Simulation summary

Ta_2/(2×2)-O/Ru(0001) (θ_O = 0.25 ML, O at hcp sites), minimum-energy geometry found, adsorbate–surface reaction allowed by RPBE (remark: the same calculation in r2SCAN+rVV10 missed its lab check; it reacts with the surface, and a lower structure may well be missing) => binding energy per atom relative to isolated adatoms (positive = bound) 1.02 eV, ΔE per atom relative to bulk metal -1.64 eV, average binding energy per atom of the supported cluster, free-atom reference (positive = bound) 9.12 eV
a 2-atom Ru cluster on Si(100)-(2×1), with one OH and one H on each dimer, and every OH on the same side of the row, lowest form found, including any reaction with the surface by DFT-PBEsol (remark: the same calculation in r2SCAN+rVV10 missed its lab check; an atom lies within the surface; it reacts with the surface, and a lower structure may well be missing) => binding energy per atom relative to isolated adatoms (positive = bound) 0.04 eV, ΔE per atom relative to bulk metal 1.29 eV, average binding energy per atom of the supported cluster, free-atom reference (positive = bound) 6.48 eV
6-atom indium cluster supported on hydroxylated α-Al2O3(0001) bearing 15.3 bridging OH per square nanometre, lowest-lying isomer found, unreacted with the support by HSE06+D3(BJ)//r2SCAN+rVV10 (remark: the same calculation in r2SCAN+rVV10 missed its lab check; the flat form isn't level) => binding energy per atom relative to isolated adatoms (positive = bound) 0.73 eV, average binding energy per atom of the supported cluster, free-atom reference (positive = bound) 1.83 eV, ΔE of fission into supported clusters of size 4 and 2 1.31 eV
a 6-atom Cu cluster on monolayer WS2, lowest form found, unreacted with the surface by DFT-PBEsol (remark: the same calculation in r2SCAN+rVV10 missed its lab check) => binding energy per atom relative to isolated adatoms (positive = bound) 1.10 eV, energy required to detach a single atom from the cluster onto the bare surface as an isolated adatom 1.98 eV, ΔE per atom relative to bulk metal 1.46 eV, average binding energy per atom of the supported cluster, free-atom reference (positive = bound) 2.62 eV, ΔE of fission into supported clusters of size 4 and 2 2.52 eV, ΔE of fission into supported clusters of size 3 and 3 2.88 eV